substitutional Ta at the Si site 3.8 Å below the Co/Si-terminated CoSi2(110) surface by rev-vdW-DF2 => Ta height above the topmost atoms of the clean surface -3.70 Å, shift of Ta from its lattice site 0.10 Å, shortest Ta–Co distance 2.38 Å, shortest Ta–Si distance 2.71 Å, Bader charge on Ta 1.18 e, maximum relaxation distance of any host atom 0.17 Å